Calculated properties

DFT (r2SCAN) run on monoclinic In₄TeS₃ in No. 6, Se_{Te}, 1 in 4 finished: substitution energy = -0.65 eV
DFT (r2SCAN) run on tetragonal CaCuO₂ in No. 123, Mg_{Cu}, 12.5% Mg finished: density of states within about 0.4 eV of the Fermi level = 0.162 states/eV per atom
PET-OMat-S (machine-learned potential) run on AgInBi in Immm finished: formation energy = 0.05 eV/atom
hybrid DFT (HSE06) run on monoclinic Mn₃FeCoPd₂Ni in No. 12 finished: density of states within about 0.4 eV of the Fermi level = 0.212 states/eV per atom, spin polarisation near the Fermi level = 17.05 %, largest spin moment on one atom = 4.135 μB
PET-OMat-S (machine-learned potential) run on tetragonal Ni₉Si₂Sb in No. 123 finished: shear modulus (Hill average) = 87.82 GPa, Young's modulus (Hill average) = 229.2 GPa, elastic constant C11 = 288.7 GPa, elastic constant C12 = 149.6 GPa, elastic constant C13 = 151.6 GPa, elastic constant C33 = 282.3 GPa
DFT (r2SCAN) run on TaNbPd in P4/nmm, (100) surface, 4.9 Å film finished: density of states within about 0.2 eV of the Fermi level = 1.018 states/eV per atom
HISS+SOC run on trigonal W₂MoSiC₄(112̄0) surface in No. 156, 4.7 Å film (remark: doubtful: this k-mesh is coarse for a metal) finished: ionization energy = 4.94 eV
HSE12s run on rock-salt NbC in No. 225, Fe_{Nb}, 1 in 27 finished: density of states within about 0.4 eV of the Fermi level = 0.282 states/eV per atom, spin polarisation near the Fermi level = -4.17 %, net spin moment of the cell = 4.593 μB, largest spin moment on one atom = 3.893 μB
r2SCAN+SOC run on tetragonal Cu₂SiSe₄(101) surface in No. 121, 9.5 Å film finished: calculated band gap = 0.00 eV
DFT (r2SCAN) run on tetragonal BaAgGaGe₂(100) surface in No. 119, 6.9 Å film finished: mean distance to the nearest neighbour = 2.771 Å, distance between the film's outermost nuclei = 5.056 Å, shortest distance between two atoms = 2.536 Å
DFT (r2SCAN) run on Ta2RuAl3 in P63/mmc finished: formation energy = -0.50 eV/atom
PET-OMat-S (machine-learned potential) run on monoclinic ZrTiMo₂C₄(010) surface in No. 12, 7.7 Å film finished: surface energy = 2.67 J/m2
DFT-LDA run on tetragonal Y₂SbTe(110) surface in No. 123, 15.3 Å film (remark: doubtful: it includes the strain energy of another functional's geometry) finished: surface energy = 0.69 J/m2
DFT (r2SCAN) run on orthorhombic Cd₂GeAs₄ in No. 62, Ga_{Ge}, 1 in 4 finished: substitution energy = -0.19 eV
PET-MAD-S 1.6 (machine-learned potential) run on monoclinic HfZr₂TiN₄ in No. 12 finished: volume = 11.4 Å³/atom
r2SCAN+rVV10 run on triclinic H₆CdI₂C₂N₂O₂ in No. 2, neutral Arᵢ, 30-atom cell finished: calculated widest gap near the Fermi level = 3.570 eV, calculated gap between filled and empty levels = 3.570 eV
PET-OMat-S (machine-learned potential) run on BaCuSi in P-6m2, Pd substituting for Cu, 1 in 12 finished: substitution energy = -0.92 eV
MS-B86bl run on trigonal TaNbC(112̄0) surface in No. 156, 7.8 Å film (remark: doubtful: it includes the strain energy of another functional's geometry) finished: surface energy = 3.31 J/m2
DFT (r2SCAN) run on Hf2ZrTi3In2 in Fmmm finished: formation energy = -0.17 eV/atom
DFT (r2SCAN) run on tetragonal Ni₂AuCu(100) surface in No. 119, 5.5 Å film finished: density of states within about 0.2 eV of the Fermi level = 0.832 states/eV per atom, largest spin moment on one atom = 0.807 μB
DFT-LDA run on monoclinic HBiSe₂O₆ in No. 9, nanosheet, 2 layers (remark: doubtful) finished: electron affinity = 2.76 eV
hybrid DFT (HSE06) run on ilmenite-type ZnTiO3 in R-3, Ni substituting for Zn, 1 in 8 finished: calculated widest gap near the Fermi level = 4.590 eV, calculated gap between filled and empty levels = 4.590 eV, net spin moment of the cell = 2 μB, largest spin moment on one atom = 1.749 μB; vs experimental value: undoped ZnTiO3 (R-3): band gap 3.1 eV
DFT-LDA run on orthorhombic Mg₂Cd₄SeTe₅ in No. 25, neutral v_{Te} (site 3 of 5), 24-atom cell finished: calculated widest gap near the Fermi level = 0.959 eV, calculated gap between filled and empty levels = 0.959 eV
DFT (r2SCAN) run on orthorhombic AgCrTiS₄ in No. 24, Ta_{Ti}, 1 in 4 finished: lattice constant a = 7.174 Å, lattice constant b = 7.362 Å, lattice constant c = 10.25 Å, mean distance from the doped site to its 6 nearest neighbours = 2.462 Å, change in volume per atom = 0.372 %